DFT results

Task: estimate the ωB97M-V//ωB97X-D3(BJ) result for the gas-phase ligand exchange Rh(acac)(cod) + SiH(CH3)3 → RhH(cod) + Si(CH3)3(OC(CH3)(CHC(CH3)(O))) (acac: acetylacetonate, cod: 1,5-cyclooctadiene).
Answer: Eckart tunnelling correction κ for the highest-energy TS at 100 °C 1, Eckart tunnelling correction κ for the highest-energy TS at 200 °C 1, Eckart tunnelling correction κ for the highest-energy TS at 300 °C 1 and Eckart tunnelling correction κ for the highest-energy TS at 400 °C 1

Task: estimate the ωB97M-V//ωB97X-D3(BJ) result for the gas-phase ligand exchange Pt(MeCp)(CH3)3 + Al(C2H5)3 → Pt(C2H5)(MeCp)(CH3)2 + Al(C2H5)2(CH3).
Answer: Eckart tunnelling correction κ for the highest-energy TS at 100 °C 1, Eckart tunnelling correction κ for the highest-energy TS at 200 °C 1, Eckart tunnelling correction κ for the highest-energy TS at 300 °C 1 and Eckart tunnelling correction κ for the highest-energy TS at 400 °C 1

Task: estimate the ωB97M-V//ωB97X-D3(BJ) result for the gas-phase formation of RuH3(O)F and SiH3F from RuH2(O)F2 and SiH4 via ligand exchange.
Answer: Eckart tunnelling correction κ for the highest-energy TS at 100 °C 1, Eckart tunnelling correction κ for the highest-energy TS at 200 °C 1, Eckart tunnelling correction κ for the highest-energy TS at 300 °C 1 and Eckart tunnelling correction κ for the highest-energy TS at 400 °C 1

Task: estimate the ωB97M-V//ωB97X-D3(BJ) result for the gas-phase protolysis WOF4 + HBr → WOBrF3 + HF.
Answer: Eckart tunnelling correction κ for the highest-energy TS at 100 °C 1.1, Eckart tunnelling correction κ for the highest-energy TS at 200 °C 1.1, Eckart tunnelling correction κ for the highest-energy TS at 300 °C 1.1 and Eckart tunnelling correction κ for the highest-energy TS at 400 °C 1

Q: What does ωB97M-V//ωB97X-D3(BJ) (ωB97X-V for some structures) give for the gas-phase reaction WOF4 + SiH3N(CH3)2 → WO(N(CH3)2)F3 + SiH3F?
A: The Eckart tunnelling correction κ for the highest-energy TS at 100 °C is 1, the Eckart tunnelling correction κ for the highest-energy TS at 200 °C is 1, the Eckart tunnelling correction κ for the highest-energy TS at 300 °C is 1 and the Eckart tunnelling correction κ for the highest-energy TS at 400 °C is 1.

Task: estimate the ωB97M-V//ωB97X-D3(BJ) result for the protolysis reaction Ti(CH3)Cl3(g) + (CH3)2NNH2(g) → Ti(CH3N(CH3)NH)Cl3(g) + CH4(g).
Answer: Eckart tunnelling correction κ for the highest-energy TS at 100 °C 3.9, Eckart tunnelling correction κ for the highest-energy TS at 200 °C 2.2, Eckart tunnelling correction κ for the highest-energy TS at 300 °C 1.7 and Eckart tunnelling correction κ for the highest-energy TS at 400 °C 1.5

Task: estimate the ωB97M-V//ωB97X-D3(BJ) result for the gas-phase ligand exchange Pt(acac)2 + BCl3 → Pt(acac)Cl + BCl2OC(CH3)(CHC(CH3)(O)) (acac: acetylacetonate).
Answer: Eckart tunnelling correction κ for the highest-energy TS at 100 °C 1, Eckart tunnelling correction κ for the highest-energy TS at 200 °C 1, Eckart tunnelling correction κ for the highest-energy TS at 300 °C 1 and Eckart tunnelling correction κ for the highest-energy TS at 400 °C 1

Q: What does ωB97M-V//ωB97X-D3(BJ) give for the silylation channel of the gas-phase MoO2I2 + Si2Cl6 reaction leading to MoO2(SiCl3)I + SiCl3I?
A: The Eckart tunnelling correction κ for the highest-energy TS at 100 °C is 1, the Eckart tunnelling correction κ for the highest-energy TS at 200 °C is 1, the Eckart tunnelling correction κ for the highest-energy TS at 300 °C is 1 and the Eckart tunnelling correction κ for the highest-energy TS at 400 °C is 1.

Q: What does ωB97M-V//ωB97X-D3(BJ) give for the gas-phase proton-transfer reaction WO(NH2)3F + NH3 → WO(NH2)4 + HF?
A: The Eckart tunnelling correction κ for the highest-energy TS at 100 °C is 1, the Eckart tunnelling correction κ for the highest-energy TS at 200 °C is 1, the Eckart tunnelling correction κ for the highest-energy TS at 300 °C is 1 and the Eckart tunnelling correction κ for the highest-energy TS at 400 °C is 1.

Q: What does ωB97M-V//ωB97X-D3(BJ) give for the gas-phase ligand exchange Ti(CH3)2Cp2 + AlH3 → TiH(CH3)2Cp + AlH2Cp?
A: The Eckart tunnelling correction κ for the highest-energy TS at 100 °C is 1, the Eckart tunnelling correction κ for the highest-energy TS at 200 °C is 1, the Eckart tunnelling correction κ for the highest-energy TS at 300 °C is 1 and the Eckart tunnelling correction κ for the highest-energy TS at 400 °C is 1.

Q: What does ωB97M-V//ωB97X-D3(BJ) give for the gas-phase formation of Mo(CH3)2Cl3 and Al(CH3)2Cl from Mo(CH3)Cl4 and Al(CH3)3 via ligand exchange?
A: The Eckart tunnelling correction κ for the highest-energy TS at 100 °C is 1, the Eckart tunnelling correction κ for the highest-energy TS at 200 °C is 1, the Eckart tunnelling correction κ for the highest-energy TS at 300 °C is 1 and the Eckart tunnelling correction κ for the highest-energy TS at 400 °C is 1.

Q: What does ωB97M-V//ωB97X-D3(BJ) give for the gas-phase formation of MoO2ClI and BCl2I from MoO2I2 and BCl3 via ligand exchange?
A: The Eckart tunnelling correction κ for the highest-energy TS at 100 °C is 1, the Eckart tunnelling correction κ for the highest-energy TS at 200 °C is 1, the Eckart tunnelling correction κ for the highest-energy TS at 300 °C is 1 and the Eckart tunnelling correction κ for the highest-energy TS at 400 °C is 1.